{"compound": "Si(100)-(2×1), with one H on each dimer atom", "system": "etch step (*Si)SiF3 + HCl(g) → *SiH + SiClF3(g) (HCl breaking the last Si-Si back bond; once the site has reacted with 2 HF), 1.18 nm² cell", "method": "HSE06-D3(BJ)//r2SCAN+rVV10", "remark": "not checked against measurements; other bonds change too; the product probably lies well above its usual form", "energy of reaction between the separated reactants and the separated products [eV]": 0.10}
{"compound": "the reaction Ir(acac)3* → Ir(CH3C(O)CC(CH3)O)(acac)2* + H* on Ir(111) precovered with 23.6 B per nm²", "system": "1.61 nm² cell, acac: acetylacetonate", "method": "optB88-vdW//rev-vdW-DF2", "remark": "this method puts whole depositions too far uphill; the surface itself rearranges; the layer rearranges into a higher form than its reference, and a lower one may exist; the search may have missed a lower arrangement of the layer", "reaction energy at infinite separation of the adsorbed species [eV]": -3.14}
{"compound": "clean TiN(100) surface", "system": "reaction [C2H3O2]* + Ru(dmbd)(CO)3 → [C2H3O2]Ru(dmbd)(CO)2* + CO (Ru(dmbd)(CO)3 = tricarbonyl(2,3-dimethylbutadiene)ruthenium) at a full inhibitor layer of acetic acid (bound by AcOH → C2H3O2* + ½ H2; 5.6 per nm²), less one molecule per cell,, 1.78 nm² periodic slab model", "method": "r2SCAN+rVV10", "remark": "not checked against measurements; a spectator ligand has slipped on or left its metal", "ΔE, separated reactants → adsorbed products [eV]": 1.62}
{"compound": "CH3NC(CH3)(O)NCH3_ads → Me-amd_ads + O_ads on the (10-15) face of Ru", "system": "Me-amd: N,N'-dimethylacetamidinate", "method": "RPBE//rev-vdW-DF2", "remark": "not checked against measurements", "reaction energy at infinite separation of the adsorbed species [eV]": -2.19}